DFT-r2SCAN run on V_O defect in the vicinity of the interface between a-Al2O3 and the (11-20) surface of ZnO, 0.5 Å from interface 1 on the ZnO side, at a site with 1 Al and 3 Zn nearest neighbours (remark: one site in one model; one charge is only metastable; the same calculation in HSE06 missed its lab check) finished: thermodynamic charge transition level ε(+2/+1) referenced to the ZnO valence band maximum = 1.36 eV